PtRhV2 (space group Cmmm, #65), neutral antisite Pt on the Rh sublattice (Pt_Rh), 32-atom supercell; GGA-PBEsol; electronic DOS in a window of about ±0.4 eV centered on the Fermi energy 0.866 states/eV per atom
CaAuZn3 (space group C2/c), Cd substituting for Au, 1 in 6; r²SCAN; electronic DOS in a window of about ±0.4 eV centered on the Fermi energy 0.426 states/eV per atom
Nb5Ni4P4 (space group P-1), As substituting for P, 1 in 8; r2SCAN-L; electronic DOS in a window of about ±0.4 eV centered on the Fermi energy 0.500 states/eV per atom
Mo2Rh3Co3 (space group P-6m2); r²SCAN; electronic DOS in a window of about ±0.4 eV centered on the Fermi energy 0.677 states/eV per atom; DOS spin polarization near EF -2.00 %; maximum spin magnetic moment on a single atom 1.452 Bohr magnetons
AlC3Ti4 (space group P6_3/mmc, #194); GGA-PBEsol; electronic DOS in a window of about ±0.4 eV centered on the Fermi energy 0.285 states/eV per atom
In3Mg2Rh (space group Pmma, #51), neutral N interstitial defect (N_i), 24-atom supercell; r2SCAN+D3(BJ)-ATM; electronic DOS in a window of about ±0.4 eV centered on the Fermi energy 0.299 states/eV per atom
FrInTl2 (space group P2_1/m, #11), neutral interstitial Tl (Tl_i), 32-atom supercell; GGA-PBEsol; electronic DOS in a window of about ±0.4 eV centered on the Fermi energy 0.480 states/eV per atom
Co9MoTa2 (space group P-3m1, #164); r²SCAN; electronic DOS in a window of about ±0.4 eV centered on the Fermi energy 0.789 states/eV per atom